Computed values

Calculations on S16 Si4 Sn1 Ti3 in I-4m2 with PET-MAD-S 1.6+D3(BJ) (machine-learned potential) (remark: doubtful: the cell and its end members may not have kept one structure) yield an excess enthalpy over a mechanical mixture of P-4m2 SnSiS4 and P-4m2 TiSiS4 of -3.430 meV atom⁻¹.